Computed values

* Ti substituting for Al at the Σ5 (210)[001] symmetric tilt grain boundary in L12 Al3Sc, substituting for Al 3.9 Å from the boundary plane, one solute atom per 1.12 nm²: r2SCAN (remark: not checked against measurements) segregation energy from a substitutional site in bulk Al3Sc (negative if bound) -0.33 eV